Calculated properties

Task: estimate the r²SCAN result for Gd₂SCl₄ in C2/c.
Answer: upper limit of the phonon spectrum 319 cm-1, highest longitudinal-optic mode frequency at the Brillouin zone centre 319 cm-1, phonon band center 159 cm-1, Debye characteristic temperature from the first moment of the phonon spectrum 305 K, largest frequency gap in the phonon band structure 14 cm-1 and vibrational zero-point energy 29.5 meV/atom